First-principles data

Formula & Case & Functional & Remark & Result \\
\hline
pristine Ru(0001) & H2 adsorbed on a full inhibitor layer of HCOOH (bound by HCOOH → CHO2* + ½ H2; 7.6 per nm²), surface cell area 1.57 nm² & rev-vdW-DF2//r²SCAN+rVV10 & r2SCAN+rVV10 missed its lab check on layers' densities and losses & adsorption energy of the intact molecule, negative when bound -0.26 eV \\
a-InGaZnO4 (low density, 4.75 g/cc) & Zn atom (bonded to 4 O; 3.60 Å from the defect) at an O vacancy (charge +2; the missing O was bonded to 1 In and 2 Ga; nearest metals Ga at 1.9 Å, Ga at 2.0 Å, In at 2.4 Å, Ga at 3.3 Å and Ga at 3.5 Å) & HSE06 on r²SCAN geometries & such values missed their lab check; a learned potential made the glass; the sign means little, as η is near 1 & ⁶⁷Zn NMR quadrupolar coupling parameter C_Q -27.6 MHz \\
gas-phase dissociation SnMe2F → SnMe2 + F & - & B2GP-PLYP-D3(BJ)//ωB97X-D3(BJ) & not checked against measurements & ΔE_diss(0 K) 3.97 eV \\
gas-phase dissociation SiMe2(OtBu)⁻ → SiMe2 + OtBu⁻ & - & ωB97M-V//ωB97X-D3(BJ) & not checked against measurements & energy change on dissociation at 0 K 2.94 eV \\
otherwise H-saturated Si(110) surface & band of the rock of CH3 bonded to Si (mixed with the wag of SiH2 bonded to C and Si; Si-C stretch of CH3 bonded to Si; the lower in wavenumber of 2 such; one mode per cell) at the reacting site after the step SiH3CH3(g) → SiH2CH3* + H* (at two bonded surface atoms (bare Si and bare Si)), 1.3 nm² surface cell & DFT (PBEsol) & not checked against measurements; the product may have lower forms; rough, from few k-points & total in-plane IR intensity per cell (both components added) 15 km/mol \\
bond scission in NH3* yielding NH2* + H* on Si-terminated TiSi(210) (axes chosen so that b < c < a) & - & rev-vdW-DF2 & this method missed its lab check & activation barrier relative to the adsorbed reactant 1.28 eV; ETS relative to the gas-phase reactant 0.08 eV \\
gas-phase reaction ZrH4 → ZrH3 + H & - & a collision-limit estimate on PBE0-D3(BJ) & not checked against measurements & upper limit of log10 k∞ (k∞ in s⁻¹) at 200 °C -14.9; upper limit of log10 k∞ (k∞ in s⁻¹) at 300 °C -9.3; upper limit of log10 k∞ (k∞ in s⁻¹) at 400 °C -5.4 \\
vacancy-compensated Si-doped GaN in the layered hexagonal phase, kept flat, with 6.25% Si and 2.08% vacancies per cation site & zero pressure, one Ga44Si3N48 SQS & r²SCAN+rVV10 & - & crystal volume per cation-sublattice site 21.90 Å^3; axial ratio 1.438 \\
gaseous InBr3(PMe3)⁺ & doublet, in loosely held pieces, cation of: tribromo(trimethylphosphine)indium & ωB97X-D3(BJ) & - & In-Br distance (min.) 2.382 Å; In–P distance 4.130 Å \\
single Na interstitial in silicon-rich amorphous SiN:H with 13% H content & q = +1, mean over supercells & HSE06 on r²SCAN geometries & not checked against measurements; the glass is a bond-switching model; a lower path may be missing & diffusion barrier for 10 Å of travel starting at the global-minimum site 2.27 eV \\
Cu(110) slab, initially bare, with F surface coverage of 16.7 atoms per square nanometre & removal of one surface atom as CuF(g), 0.72 nm² supercell & rev-vdW-DF2//r²SCAN+rVV10 & not checked against measurements; a rebuilt layer, which a real surface needn't reach; an upper bound & energy cost of removal at the easiest site found, with any ligands abstracted from the surface 3.00 eV \\
gas-phase reaction Ru(PhEt)(dmbd) → Ru(dmbd) + PhEt & PhEt: ethylbenzene, dmbd: 2,3-dimethylbutadiene & PBE0-D3(BJ) & not checked against measurements & bond dissociation enthalpy at 298 K 302.4 kJ mol⁻¹; reaction entropy at 298 K and 1 bar 210 J/(mol K) \\